| compound | symmetry | theory | largest principal effective mass of holes [mₑ] | energy separation to the next band at the valence band maximum [eV] | smallest splitting between the lowest and next conduction bands near the conduction band minimum [eV] | minimum splitting between the top two valence bands near the VBM [eV] | average in-plane hole effective mass (r2SCAN) [mₑ] |
|---|---|---|---|---|---|---|---|
| CdPO3 | P-31m, trigonal | r2SCAN | 13.41 | 0.92 | 4.76 | 0.80 | 13.41 |